Calculated properties

When the clean Ag(100) surface after uptake of 24.1 F atoms/nm² (cell area 1.33 nm²) is calculated with r2SCAN+rVV10 (remark: a rebuilt layer, which a real surface needn't reach; from a provisional projection), the ICOHP_avg,before of retained Ag–Ag back bonds for surface Ag that ends up bonded to 4 added F is -0.60 eV and the average back-bond ICOHP to Ag after surface modification (unbroken bonds, surface Ag with 4 added F) is -0.50 eV.